α-cristobalite SiO2(101) surface with 4.9 single silanols/nm², etch step (*O)3SiBr + HF(g) + H2O(g) → (*O)3SiF + HBr(g) + H2O(g) (HF replacing Br, with H2O as the proton's relay), 1.63 nm² slab model | r2SCAN+rVV10 | interatomic distance between the newly bonded Si and F atoms in the product 1.58 Å
bare Mo(110), Cl atom (bonded to 3 Mo of the surface; one of 4 alike) of reacted MoCl5 (split into ClMo (on Mo) and 4 × Cl (on Mo)), coverage 0.89 per nm² | r2SCAN ΔSCF on r2SCAN+rVV10 geometries (remark: its lab check passed, but had no case like this; other products may be lower) | Cl 2p3/2 XPS peak position on a Fermi-referenced binding-energy scale calibrated with one measured line 199.36 eV